{"formula": "Si: silicon with 4 H added, structure 863fb0", "xc": "PBEsol", "energy referenced to the starting point [eV]": -2.20}